DFT results

Hf3SiC (Cmcm, No. 63), isolated Pd impurity by DFT-r2SCAN => solution energy of Pd on the Si site -0.32 eV, heat of solution of palladium on the silicon sublattice at the solubility limit 0.77 eV, relaxation volume of Pd on the Si site 3.7 Å³